Relaxed structures from a DFT study of CHC adsorbed on Al-terminated D023-ZrAl3(110)

They can include metastable forms and reference structures, such as a clean host or a free molecule. Learned potentials proposed many of the starting structures, and made any amorphous part.

A slab (Al66C2HZr18), relaxed in rev-vdW-DF2 with the first 48 atoms held:
87
Lattice="12.1265 0 0 -0.2084 12.1247 0 0 0 25" pbc="T T F"
Al 6.063 0 6
Al 0.993 1.01 6
Al 8.05 2.021 6
Al 2.979 3.031 6
Al 10.036 4.042 6
Al 4.966 5.052 6
Al -0.104 6.062 6
Al 6.952 7.073 6
Al 1.882 8.083 6
Al 8.938 9.094 6
Al 3.869 10.104 6
Al 10.925 11.114 6
Al 3.529 0.505 7.417
Zr 10.662 1.439 7.417
Zr 5.437 2.602 7.417
Al 0.444 3.537 7.417
Al 7.502 4.546 7.417
Zr 2.508 5.481 7.417
Zr 9.41 6.644 7.417
Al 4.416 7.579 7.417
Al 11.474 8.588 7.417
Zr 6.481 9.523 7.417
Zr 1.256 10.685 7.417
Al 8.389 11.62 7.417
Al 6.063 0 8.834
Al 0.993 1.01 8.834
Al 8.05 2.021 8.834
Al 2.979 3.031 8.834
Al 10.036 4.042 8.834
Al 4.966 5.052 8.834
Al -0.104 6.062 8.834
Al 6.952 7.073 8.834
Al 1.882 8.083 8.834
Al 8.938 9.094 8.834
Al 3.869 10.104 8.834
Al 10.925 11.114 8.834
Zr 3.451 0.581 10.25
Al 10.584 1.516 10.25
Al 5.515 2.525 10.25
Zr 0.522 3.46 10.25
Zr 7.423 4.623 10.25
Al 2.43 5.558 10.25
Al 9.488 6.567 10.25
Zr 4.495 7.502 10.25
Zr 11.396 8.665 10.25
Al 6.403 9.599 10.25
Al 1.334 10.608 10.25
Zr 8.467 11.543 10.25
Al 6.073 0.007 11.622
Al 10.04 4.039 11.59
Al -0.087 6.066 11.585
Al 1.88 8.071 11.586
Al 3.859 10.105 11.58
Al 0.989 1.01 11.711
Al 8.048 2.019 11.664
Al 4.981 5.074 11.699
Al 6.946 7.072 11.715
Al 8.943 9.121 11.723
Al 10.892 11.11 11.726
Al 2.954 2.99 11.768
Zr 5.465 2.601 13.023
Zr 9.451 6.659 13.034
Zr 1.227 10.644 13.033
Zr 10.651 1.459 13.088
Zr 2.55 5.446 13.103
Zr 6.456 9.553 13.064
Al 3.44 0.502 13.231
Al 7.495 4.63 13.308
Al 4.49 7.521 13.399
Al 11.401 8.652 13.448
Al 8.399 11.616 13.398
Al 0.551 3.438 13.482
Al -0.076 6.048 14.243
Al 1.881 8.051 14.241
Al 3.812 10.074 14.241
Al 10.053 4.081 14.25
Al 5.75 12.062 14.376
Al 1.035 0.977 14.528
Al 8.051 2.108 14.454
Al 5.027 5.04 14.52
Al 6.975 7.072 14.508
Al 8.932 9.129 14.546
Al 10.886 11.106 14.553
Al 3.16 2.87 14.748
C 6.186 1.762 15.123
C 5.144 2.674 15.439
H 5.342 3.437 16.231

A slab (Al66C2HZr18), relaxed in rev-vdW-DF2 with the first 48 atoms held:
87
Lattice="12.1265 0 0 -0.2084 12.1247 0 0 0 25" pbc="T T F"
Al 6.063 0 6
Al 0.993 1.01 6
Al 8.05 2.021 6
Al 2.979 3.031 6
Al 10.036 4.042 6
Al 4.966 5.052 6
Al -0.104 6.062 6
Al 6.952 7.073 6
Al 1.882 8.083 6
Al 8.938 9.094 6
Al 3.869 10.104 6
Al 10.925 11.114 6
Al 3.529 0.505 7.417
Zr 10.662 1.439 7.417
Zr 5.437 2.602 7.417
Al 0.444 3.537 7.417
Al 7.502 4.546 7.417
Zr 2.508 5.481 7.417
Zr 9.41 6.644 7.417
Al 4.416 7.579 7.417
Al 11.474 8.588 7.417
Zr 6.481 9.523 7.417
Zr 1.256 10.685 7.417
Al 8.389 11.62 7.417
Al 6.063 0 8.834
Al 0.993 1.01 8.834
Al 8.05 2.021 8.834
Al 2.979 3.031 8.834
Al 10.036 4.042 8.834
Al 4.966 5.052 8.834
Al -0.104 6.062 8.834
Al 6.952 7.073 8.834
Al 1.882 8.083 8.834
Al 8.938 9.094 8.834
Al 3.869 10.104 8.834
Al 10.925 11.114 8.834
Zr 3.451 0.581 10.25
Al 10.584 1.516 10.25
Al 5.515 2.525 10.25
Zr 0.522 3.46 10.25
Zr 7.423 4.623 10.25
Al 2.43 5.558 10.25
Al 9.488 6.567 10.25
Zr 4.495 7.502 10.25
Zr 11.396 8.665 10.25
Al 6.403 9.599 10.25
Al 1.334 10.608 10.25
Zr 8.467 11.543 10.25
Al 8.05 2.05 11.577
Al 10.038 4.051 11.582
Al 12.019 6.065 11.588
Al 1.873 8.089 11.592
Al 3.851 10.103 11.575
Al 5.84 12.115 11.639
Al 1.015 1.022 11.722
Al 2.976 3.022 11.728
Al 4.987 5.059 11.732
Al 6.928 7.075 11.729
Al 8.967 9.09 11.704
Al 10.893 11.112 11.736
Zr 10.683 1.519 13.012
Zr 2.489 5.51 13.046
Zr 5.466 2.555 13.081
Zr 9.398 6.637 13.067
Zr 1.211 10.694 13.096
Al 8.419 11.788 13.079
Zr 6.551 9.6 13.165
Al 7.443 4.569 13.346
Al 0.522 3.507 13.405
Al 4.476 7.519 13.427
Al 11.379 8.679 13.352
Al 3.458 0.556 13.458
Al 10.053 4.069 14.237
Al 12.017 6.081 14.248
Al 1.865 8.086 14.248
Al 3.82 10.117 14.226
Al 8.104 2.069 14.268
Al 5.918 12.098 14.4
Al 2.98 3.03 14.545
Al 4.956 5.033 14.534
Al 6.899 6.936 14.541
Al 0.976 1.06 14.557
Al 10.765 11.226 14.608
C 7.788 10.559 14.683
Al 8.9 8.764 14.768
C 8.98 10.632 15.517
H 8.887 10.837 16.595

A slab (Al66C2HZr18), relaxed in rev-vdW-DF2 with the first 48 atoms held:
87
Lattice="12.1265 0 0 -0.2084 12.1247 0 0 0 25" pbc="T T F"
Al 6.063 0 6
Al 0.993 1.01 6
Al 8.05 2.021 6
Al 2.979 3.031 6
Al 10.036 4.042 6
Al 4.966 5.052 6
Al -0.104 6.062 6
Al 6.952 7.073 6
Al 1.882 8.083 6
Al 8.938 9.094 6
Al 3.869 10.104 6
Al 10.925 11.114 6
Al 3.529 0.505 7.417
Zr 10.662 1.439 7.417
Zr 5.437 2.602 7.417
Al 0.444 3.537 7.417
Al 7.502 4.546 7.417
Zr 2.508 5.481 7.417
Zr 9.41 6.644 7.417
Al 4.416 7.579 7.417
Al 11.474 8.588 7.417
Zr 6.481 9.523 7.417
Zr 1.256 10.685 7.417
Al 8.389 11.62 7.417
Al 6.063 0 8.834
Al 0.993 1.01 8.834
Al 8.05 2.021 8.834
Al 2.979 3.031 8.834
Al 10.036 4.042 8.834
Al 4.966 5.052 8.834
Al -0.104 6.062 8.834
Al 6.952 7.073 8.834
Al 1.882 8.083 8.834
Al 8.938 9.094 8.834
Al 3.869 10.104 8.834
Al 10.925 11.114 8.834
Zr 3.451 0.581 10.25
Al 10.584 1.516 10.25
Al 5.515 2.525 10.25
Zr 0.522 3.46 10.25
Zr 7.423 4.623 10.25
Al 2.43 5.558 10.25
Al 9.488 6.567 10.25
Zr 4.495 7.502 10.25
Zr 11.396 8.665 10.25
Al 6.403 9.599 10.25
Al 1.334 10.608 10.25
Zr 8.467 11.543 10.25
Al 6.062 0.004 11.592
Al 8.038 2.012 11.587
Al 10.026 4.046 11.593
Al 12.016 6.07 11.583
Al 3.881 10.089 11.589
Al 1.006 1.024 11.723
Al 2.979 2.985 11.698
Al 4.983 5.087 11.749
Al 6.964 7.078 11.699
Al 1.849 8.074 11.651
Al 8.964 9.108 11.723
Al 10.92 11.103 11.719
Zr 10.638 1.442 13.049
Zr 2.445 5.437 13.009
Zr 6.491 9.555 13.047
Zr 5.421 2.648 13.1
Zr 9.447 6.64 13.076
Zr 1.298 10.667 13.058
Al 4.416 7.655 13.318
Al 11.426 8.646 13.327
Al 3.474 0.588 13.354
Al 0.497 3.416 13.396
Al 7.437 4.659 13.431
Al 8.468 11.559 13.431
Al 6.102 0.06 14.245
Al 8.05 2.062 14.246
Al -0.013 6.051 14.235
Al 10.063 4.034 14.251
Al 3.944 10.258 14.263
Al 0.993 0.988 14.541
Al 2.957 2.948 14.533
Al 6.952 7.115 14.514
Al 1.904 8.365 14.506
Al 8.973 9.108 14.562
Al 10.94 11.088 14.555
Al 4.855 5.219 14.704
C 3.331 6.627 14.719
C 1.937 6.506 15.171
H 1.775 6.007 16.137

A slab (Al66C2HZr18), relaxed in rev-vdW-DF2 with the first 48 atoms held:
87
Lattice="12.1265 0 0 -0.2084 12.1247 0 0 0 25" pbc="T T F"
Al 6.063 0 6
Al 0.993 1.01 6
Al 8.05 2.021 6
Al 2.979 3.031 6
Al 10.036 4.042 6
Al 4.966 5.052 6
Al -0.104 6.062 6
Al 6.952 7.073 6
Al 1.882 8.083 6
Al 8.938 9.094 6
Al 3.869 10.104 6
Al 10.925 11.114 6
Al 3.529 0.505 7.417
Zr 10.662 1.439 7.417
Zr 5.437 2.602 7.417
Al 0.444 3.537 7.417
Al 7.502 4.546 7.417
Zr 2.508 5.481 7.417
Zr 9.41 6.644 7.417
Al 4.416 7.579 7.417
Al 11.474 8.588 7.417
Zr 6.481 9.523 7.417
Zr 1.256 10.685 7.417
Al 8.389 11.62 7.417
Al 6.063 0 8.834
Al 0.993 1.01 8.834
Al 8.05 2.021 8.834
Al 2.979 3.031 8.834
Al 10.036 4.042 8.834
Al 4.966 5.052 8.834
Al -0.104 6.062 8.834
Al 6.952 7.073 8.834
Al 1.882 8.083 8.834
Al 8.938 9.094 8.834
Al 3.869 10.104 8.834
Al 10.925 11.114 8.834
Zr 3.451 0.581 10.25
Al 10.584 1.516 10.25
Al 5.515 2.525 10.25
Zr 0.522 3.46 10.25
Zr 7.423 4.623 10.25
Al 2.43 5.558 10.25
Al 9.488 6.567 10.25
Zr 4.495 7.502 10.25
Zr 11.396 8.665 10.25
Al 6.403 9.599 10.25
Al 1.334 10.608 10.25
Zr 8.467 11.543 10.25
Al 8.038 2.002 11.627
Al 10.007 4.047 11.577
Al 12.016 6.063 11.589
Al 1.874 8.079 11.585
Al 3.862 10.099 11.582
Al 5.853 12.123 11.568
Al 1.012 1.03 11.723
Al 2.991 3.025 11.715
Al 6.962 7.082 11.671
Al 8.958 9.109 11.71
Al 10.917 11.105 11.717
Al 4.998 5.075 11.774
Zr 10.639 1.464 13.048
Zr 6.468 9.518 13.021
Zr 5.459 2.607 13.122
Zr 2.487 5.484 13.067
Zr 9.431 6.652 13.053
Zr 1.265 10.673 13.053
Al 7.525 4.638 13.234
Al 0.494 3.479 13.344
Al 4.465 7.551 13.344
Al 11.406 8.665 13.41
Al 8.445 11.523 13.381
Al 3.441 0.58 13.466
Al 10.128 4.056 14.241
Al -0.091 6.084 14.245
Al 1.871 8.088 14.246
Al 3.86 10.102 14.235
Al 5.845 12.036 14.201
Al 8.186 1.879 14.392
Al 0.961 1.02 14.535
Al 2.889 3.058 14.519
Al 6.949 7.088 14.478
Al 8.936 9.098 14.543
Al 10.91 11.12 14.542
Al 4.788 5.19 14.732
C 6.968 3.33 14.777
C 5.842 3.691 15.48
H 5.575 3.166 16.413

A slab (Al66C2HZr18), relaxed in rev-vdW-DF2 with the first 48 atoms held:
87
Lattice="12.1265 0 0 -0.2084 12.1247 0 0 0 25" pbc="T T F"
Al 6.063 0 6
Al 0.993 1.01 6
Al 8.05 2.021 6
Al 2.979 3.031 6
Al 10.036 4.042 6
Al 4.966 5.052 6
Al -0.104 6.062 6
Al 6.952 7.073 6
Al 1.882 8.083 6
Al 8.938 9.094 6
Al 3.869 10.104 6
Al 10.925 11.114 6
Al 3.529 0.505 7.417
Zr 10.662 1.439 7.417
Zr 5.437 2.602 7.417
Al 0.444 3.537 7.417
Al 7.502 4.546 7.417
Zr 2.508 5.481 7.417
Zr 9.41 6.644 7.417
Al 4.416 7.579 7.417
Al 11.474 8.588 7.417
Zr 6.481 9.523 7.417
Zr 1.256 10.685 7.417
Al 8.389 11.62 7.417
Al 6.063 0 8.834
Al 0.993 1.01 8.834
Al 8.05 2.021 8.834
Al 2.979 3.031 8.834
Al 10.036 4.042 8.834
Al 4.966 5.052 8.834
Al -0.104 6.062 8.834
Al 6.952 7.073 8.834
Al 1.882 8.083 8.834
Al 8.938 9.094 8.834
Al 3.869 10.104 8.834
Al 10.925 11.114 8.834
Zr 3.451 0.581 10.25
Al 10.584 1.516 10.25
Al 5.515 2.525 10.25
Zr 0.522 3.46 10.25
Zr 7.423 4.623 10.25
Al 2.43 5.558 10.25
Al 9.488 6.567 10.25
Zr 4.495 7.502 10.25
Zr 11.396 8.665 10.25
Al 6.403 9.599 10.25
Al 1.334 10.608 10.25
Zr 8.467 11.543 10.25
Al 6.067 0.008 11.584
Al 8.041 2.016 11.585
Al 10.049 4.038 11.588
Al 12.011 6.083 11.563
Al 3.871 10.094 11.588
Al 0.999 0.997 11.716
Al 4.98 5.078 11.748
Al 6.953 7.07 11.704
Al 1.873 8.086 11.663
Al 8.97 9.1 11.725
Al 10.926 11.082 11.731
Al 2.949 3.004 11.755
Zr 10.629 1.415 13.039
Zr 2.455 5.491 13.014
Zr 6.506 9.556 13.032
Zr 5.414 2.62 13.082
Zr 9.416 6.626 13.071
Zr 1.283 10.664 13.095
Al 4.479 7.597 13.23
Al 0.465 3.413 13.296
Al 7.42 4.619 13.419
Al 8.467 11.546 13.437
Al 3.446 0.594 13.461
Al 11.496 8.575 13.454
Al 6.061 0.021 14.24
Al 8.025 2.02 14.242
Al 10.014 3.995 14.242
Al 12.012 5.919 14.215
Al 3.919 10.128 14.249
Al 6.904 7.083 14.518
Al 2.048 8.051 14.456
Al 0.98 1.028 14.557
Al 8.972 9.094 14.55
Al 10.927 11.075 14.557
Al 4.893 5.099 14.693
Al 2.953 3.156 14.753
C 2.947 5.167 15.226
C 1.947 6.192 15.332
H 1.146 6.036 16.097
